First-principles data

non-crystalline SiO2 with 4.1 surface OH groups per square nanometer, reaction O-H* + Ru(PhEt)(Et-chd) → O-Ru(Et-chd)(PhEt·H)* (Ru(PhEt)(Et-chd) = (1-ethyl-1,4-cyclohexadiene)(ethylbenzene)ruthenium), in-plane cell area 1.45 nm² by rev-vdW-DF2//r2SCAN+rVV10 (remark: r2SCAN+rVV10 missed its lab check on barriers; a lower path may exist; an approximate top, which may be no true saddle; one patch of a glass that a learned potential made; the slab has a lower form) => TS energy relative to separated reactants 0.03 eV
W(110) (clean surface), reaction Mo(CO)6 → Mo(CO)5* + CO* at a full inhibitor layer of butyl(dimethylamino)dimethylsilane (bound by SiMe2(nBu)(NMe2) → SiC8H20N* + ½ H2; 2.0 per nm²), less one molecule per cell,, in-plane cell area 1.48 nm² by r2SCAN+rVV10 (remark: not checked against measurements; from a constrained structure, not a true saddle) => TS energy relative to separated reactants -5.67 eV, inhibitor-induced shift in transition-state energy (inhibited minus uninhibited surface, each at its best site) -0.07 eV